First-principles data

| formula | space group | case | method | result |
|---|---|---|---|---|
| CaGd3Tb4N8 | #139 | - | DFT-r2SCAN | K0 156 GPa |
| Zn20BeS20 | #1 | - | r2SCANh | volume per atom 19.6 Å³ per atom |
| Ni3Os2Al6 | #71 | (112)-oriented surface, nonmagnetic calculation | DFT-r2SCAN | vacuum work function 4.59 eV |
| Ba2Pd3Ge | #166 | - | DFT-r2SCAN | volume per atom 22.1 Å³ per atom |
| Cs9AsTe3 | #221 | - | r2SCAN+rVV10 | net magnetic moment μ 0.00 μB per atom |
| LaI | P63/mmc | - | r2SCAN+rVV10 | enthalpy of formation -1.29 eV atom⁻¹ |
| Cs3SbSe4 | #62 | (010)-oriented surface | HSE06, as a correction to r2SCAN+rVV10 | ionization energy I from DFT-HSE06 4.56 eV; EA (HSE06, most stable surface) 1.91 eV |
| Hf3Ta2C5 | #71 | - | DFT-r2SCAN | enthalpy of formation -0.96 eV atom⁻¹ |
| CuGaGeS4 | #82 | (001)-oriented surface, sites: 1 | RPA, on RPBE's structures | adsorption energy of CO in the random phase approximation -0.51 eV |
| LiBa24Sb6I29 | #8 | - | HSEsol | computed energy band gap 0.68 eV |
| ordered Ga1.125Al0.875O3 | #6 | - | DFT-r2SCAN | K0 192 GPa |
| ScGa5(BO3)6 | #147 | - | DFT-r2SCAN | volume per atom 8.8 Å³ per atom |
| Ti8Ge16O47Te | #1 | - | DFT-HSE06 | net magnetic moment μ 0.00 μB per atom |
| Ta4VW2SnS2 | P4/mmm | - | DFT-r2SCAN | enthalpy of formation -0.33 eV atom⁻¹ |
| Al2WO6 | P321 | (11-20) surface | DFT-r2SCAN | γ_surf 1.05 J m-2 |
| ZrRe3N6 | #193 | - | DFT-r2SCAN | volume per atom 11.5 Å³ per atom |